{"formula": "CaY8 intermetallic", "sg": "I4/mmm, no. 139", "case": "neutral interstitial carbon atom, 27-atom host supercell, Y-rich regime", "xc": "r2SCAN+D3(BJ)", "E_f [eV]": -1.11}
{"formula": "ordered In0.375Al0.625P0.125As0.875", "sg": "R3m, no. 160", "case": "neutral vacancy on the aluminum sublattice (site 5 of 5), 48-atom host supercell, chemical potentials taken from the elemental phases", "xc": "MACE-MPA-0 (machine-learned potential)", "E_f [eV]": 3.51}
{"formula": "LaTa6Sn6 intermetallic", "sg": "P6/mmm, no. 191", "case": "neutral lanthanum self-interstitial, 26-atom host supercell, chemical potentials taken from the elemental phases", "xc": "PBEsol", "E_f [eV]": 2.69}
{"formula": "Co4Ni3Ag intermetallic", "sg": "P2/m, no. 10", "case": "neutral nickel on the silver site, 32-atom host supercell, chemical potentials taken from the elemental phases", "xc": "optPBE-vdW", "remark": "doubtful: it includes the strain energy of another functional's geometry", "E_f [eV]": -1.39}
{"formula": "InGa2AlSb4", "sg": "I-42m", "case": "neutral In-on-Al antisite, 32-atom cell, from the pure elements", "xc": "LAK", "remark": "doubtful: it includes the strain energy of another functional's geometry", "E_f [eV]": 0.22}
{"formula": "niobium palladium germanide (NbPdGe)", "sg": "P-62m, no. 189", "case": "neutral germanium on the palladium site, 27-atom host supercell, chemical potentials taken from the elemental phases", "xc": "HSE06", "remark": "doubtful: it includes the strain energy of another functional's geometry", "E_f [eV]": 1.59}
{"formula": "Zn2Cd4S3Te3", "sg": "P1, no. 1", "case": "neutral vacancy on the cadmium sublattice (site 3 of 4), 24-atom host supercell, chemical potentials taken from the elemental phases", "xc": "PBEsol", "E_f [eV]": 2.56}
{"formula": "InSb3SeTe5", "sg": "R3m, no. 160", "case": "neutral selenium on the antimony site (site 3 of 3), 40-atom host supercell, chemical potentials taken from the elemental phases", "xc": "rev-vdW-DF2", "remark": "doubtful: it includes the strain energy of another functional's geometry", "E_f [eV]": 1.00}
{"formula": "ScZnCrO4", "sg": "Imma", "case": "neutral Zn vacancy, 28-atom cell, from the pure elements", "xc": "PBEsol", "E_f [eV]": 2.94}
{"formula": "Al7As4Sb3", "sg": "Imm2, no. 44", "case": "neutral vacancy on the aluminum sublattice (site 1 of 4), 28-atom host supercell, chemical potentials taken from the elemental phases", "xc": "SOGGA", "E_f [eV]": 2.96}
{"formula": "nickel indium telluride (NiIn2Te4)", "sg": "I-4, no. 82", "case": "neutral nickel on the indium site (site 1 of 2), 35-atom host supercell, chemical potentials taken from the elemental phases", "xc": "PBEsol", "E_f [eV]": 0.66}
{"formula": "indium bismuth telluride (InBi2Te4)", "sg": "R-3m, no. 166", "case": "neutral vacancy on the tellurium sublattice (3-fold site), 28-atom host supercell, chemical potentials taken from the elemental phases", "xc": "HSE06+D3(BJ)", "remark": "doubtful: it includes the strain energy of another functional's geometry", "E_f [eV]": 1.71}